| compound | symmetry | case | method | remark | result |
|---|---|---|---|---|---|
| Sc2Sr3O5S | P4/mmm | biaxially strained by +2.25% in the (001) plane, cell otherwise fixed | AM05 | - | strain energy 13.62 meV atom⁻¹; mean in-plane stress σ_∥ (positive = tensile) 5.757 GPa |
| CdI2-type NiO2 | - | +4.5% shear, axes [11-20] and [0001] | LDA | doubtful: it relaxed to a cell whose proportions differ from the given one's by over 8% | strain energy 0.843 meV atom⁻¹; shear stress component 0.606 GPa |
| GaInCu2S4 | I-4 | -0.75% uniaxial deformation along [110] | PET-OMAD-S (machine-learned potential) | - | strain energy 0.274 meV atom⁻¹; σ (uniaxial, tension positive) -0.587 GPa |
| cubic perovskite TaKO3 | - | +1.2% shear, axes [110] and [001] | PET-OMAD-S (machine-learned potential) | - | strain energy 0.526 meV atom⁻¹; shear stress component 1.109 GPa |